Computed values

## amorphous Si2N2O, reaction Si-O + HCl → Si-Cl + H-O of one molecule with one Si-O bond, at one 1.63 Å bond picked for a low transition state, with the attacked Si bonded to 3 O and 1 N, and the leaving O to 2 Si at an angle of 122° to the bond, in the product
r2SCAN+rVV10 results
remark: a learned potential made the glass; the attacked bond doesn't fully break
distance from the attacked Si to the leaving O: 1.93 Å
distance from the attacked Si to the molecule's Cl: 2.11 Å
distance from the molecule's Cl to the transferred H: 2.50 Å
distance from the leaving O to the transferred H: 0.99 Å

## amorphous fluorinated silicon oxide (SiOF) with 7 at.% fluorine (simulation cell Si36F8O68), reaction Si-O + H2O → Si-OH + H-O of one molecule with one Si-O bond, at one 1.63 Å bond picked for a low transition state and for a low product, with the attacked Si bonded to 4 O, and the leaving O to 2 Si at an angle of 123° to the bond, with the molecule beside it, before it reacts
r2SCAN+rVV10 results
remark: the glass is a bond-switching model
distance from the attacked Si to the leaving O: 1.62 Å
distance from the attacked Si to the molecule's O: 3.15 Å
distance from the molecule's O to the transferred H: 0.97 Å
distance from the leaving O to the transferred H: 3.42 Å

## SiO2 in a low-density amorphous state, reaction Si-O + H2O → Si-OH + H-O of one molecule with one Si-O bond, at one 1.63 Å bond picked for a low transition state and for a low product, with the attacked Si bonded to 4 O, and the leaving O to 2 Si at an angle of 160° to the bond, with the molecule beside it, before it reacts
r2SCAN+rVV10 results
remark: the glass is a bond-switching model
distance from the attacked Si to the leaving O: 1.66 Å
distance from the attacked Si to the molecule's O: 2.16 Å
distance from the molecule's O to the transferred H: 0.97 Å
distance from the leaving O to the transferred H: 3.40 Å

## methyl-terminated OSG (SiCOH) with Me/Si = 1.0 (Si22C22O33H66 cell), reaction Si-O + HF → Si-F + H-O of one molecule with one Si-O bond, product structure for one 1.63 Å bond taken as typical, between an attacked Si with 3 O and 1 C nearest neighbours and a leaving O with 2 Si at 148° to the bond
r2SCAN+rVV10 results
remark: the glass is a bond-switching model
distance from the attacked Si to the leaving O: 3.01 Å
distance from the attacked Si to the molecule's F: 1.60 Å
distance from the molecule's F to the transferred H: 3.00 Å
distance from the leaving O to the transferred H: 0.97 Å

## organosilicate glass (SiCOH) with CH2 as a quarter of its bridges (modelled as Si32C16O48H32), reaction Si-O + H2O → Si-OH + H-O of one molecule with one Si-O bond, at one 1.63 Å bond picked for a low transition state, with the attacked Si bonded to 3 O and 1 C, and the leaving O to 2 Si at an angle of 138° to the bond, with the molecule beside it, before it reacts
r2SCAN+rVV10 results
remark: the glass is a bond-switching model
distance from the attacked Si to the leaving O: 1.64 Å
distance from the attacked Si to the molecule's O: 4.11 Å
distance from the molecule's O to the transferred H: 0.97 Å
distance from the leaving O to the transferred H: 2.22 Å

## amorphous SiO2 with one OH group to six Si (modelled as Si36O75H6), reaction Si-O + H2O → Si-OH + H-O of one molecule with one Si-O bond, at one 1.62 Å bond picked as typical, with the attacked Si bonded to 4 O, and the leaving O to 2 Si at an angle of 131° to the bond, with the molecule beside it, before it reacts
r2SCAN+rVV10 results
remark: the glass is a bond-switching model
distance from the attacked Si to the leaving O: 1.61 Å
distance from the attacked Si to the molecule's O: 5.18 Å
distance from the molecule's O to the transferred H: 0.97 Å
distance from the leaving O to the transferred H: 4.98 Å

## porous organosilica glass (SiCOH) with Me/Si = 2/3 (simulation cell: Si27C18O45H54), reaction Si-O + HCl → Si-Cl + H-O of one molecule with one Si-O bond, at the saddle point, single site chosen for low TS energy (bond length 1.63 Å, attacked Si bound to 3 O and 1 C, leaving O bound to 2 Si at 144° to the reacting bond)
r2SCAN+rVV10 results
remark: the glass is a bond-switching model
distance from the attacked Si to the leaving O: 1.93 Å
distance from the attacked Si to the molecule's Cl: 2.34 Å
distance from the molecule's Cl to the transferred H: 2.07 Å
distance from the leaving O to the transferred H: 0.99 Å

## carbon-doped oxide (SiCOH) with one CH3 for every three Si (amorphous Si30C10O55H30 model), reaction Si-O + H2O → Si-OH + H-O of one molecule with one Si-O bond, reacted configuration for one typical 1.62 Å bond, starting first shell of attacked Si: 4 O, of departing O: 2 Si, starting angle at O 132°
r2SCAN+rVV10 results
remark: the glass is a bond-switching model
distance from the attacked Si to the leaving O: 3.42 Å
distance from the attacked Si to the molecule's O: 1.60 Å
distance from the molecule's O to the transferred H: 3.23 Å
distance from the leaving O to the transferred H: 0.97 Å

## BPSG with an atomic ratio B:P:Si = 3:2:14 (modeled as Si28B6P4O75), reaction Si-O + HF → Si-F + H-O of one molecule with one Si-O bond, at one 1.61 Å bond picked for a low product, with the attacked Si bonded to 4 O, and the leaving O to 1 B and 1 Si at an angle of 130° to the bond, in the product
r2SCAN+rVV10 results
remark: the glass is a bond-switching model
distance from the attacked Si to the leaving O: 5.20 Å
distance from the attacked Si to the molecule's F: 1.58 Å
distance from the molecule's F to the transferred H: 4.38 Å
distance from the leaving O to the transferred H: 0.97 Å

## P-doped silica glass (PSG, atomic P/Si = 1/8, Si32P4O74 supercell), reaction Si-O + HBr → Si-Br + H-O of one molecule with one Si-O bond, reacted configuration for one typical 1.61 Å bond, starting first shell of attacked Si: 4 O, of departing O: 2 Si, starting angle at O 162°
r2SCAN+rVV10 results
remark: the glass is a bond-switching model; the attacked bond doesn't fully break
distance from the attacked Si to the leaving O: 1.92 Å
distance from the attacked Si to the molecule's Br: 2.39 Å
distance from the molecule's Br to the transferred H: 3.83 Å
distance from the leaving O to the transferred H: 0.99 Å

## amorphous Si4O5N2, reaction Si-O + NH3 → Si-NH2 + H-O of one molecule with one Si-O bond, at one 1.61 Å bond picked as typical, with the attacked Si bonded to 3 O and 1 N, and the leaving O to 2 Si at an angle of 149° to the bond, with the molecule beside it, before it reacts
r2SCAN+rVV10 results
remark: a learned potential made the glass
distance from the attacked Si to the leaving O: 1.61 Å
distance from the attacked Si to the molecule's N: 3.26 Å
distance from the molecule's N to the transferred H: 1.02 Å
distance from the leaving O to the transferred H: 3.13 Å

## Si42C10O64 model of amorphous silicon oxycarbide containing 9 at.% carbon and no hydrogen, reaction Si-O + HF → Si-F + H-O of one molecule with one Si-O bond, at one 1.68 Å bond picked for a low product, with the attacked Si bonded to 3 O and 1 C, and the leaving O to 2 Si at an angle of 125° to the bond, in the product
r2SCAN+rVV10 results
remark: the glass is a bond-switching model
distance from the attacked Si to the leaving O: 3.61 Å
distance from the attacked Si to the molecule's F: 1.59 Å
distance from the molecule's F to the transferred H: 1.86 Å
distance from the leaving O to the transferred H: 0.96 Å

## vitreous ZrSiO4, reaction Si-O + H2O → Si-OH + H-O of one molecule with one Si-O bond, at one 1.64 Å bond picked for a low transition state, with the attacked Si bonded to 4 O, and the leaving O to 1 Si and 2 Zr at angles of 100° and 137° to the bond, in the product
r2SCAN+rVV10 results
remark: a learned potential made the glass; other bonds change too; the attacked bond doesn't fully break
distance from the attacked Si to the leaving O: 1.84 Å
distance from the attacked Si to the molecule's O: 1.75 Å
distance from the molecule's O to the transferred H: 2.45 Å
distance from the leaving O to the transferred H: 0.97 Å